First-principles data

Q: What does HSE06 give for V_O near the a-HfO2/a-In3GaZn2O8 interface (1.1 Å into the amorphous HfO2 from interface 1, at a site bonded to 2 Hf + 1 Zn) (remark: one site in one model; shallow levels aren't counted; a lower structure may be missing)?
A: The stable charge across the gap of amorphous In3GaZn2O8 is 2 e.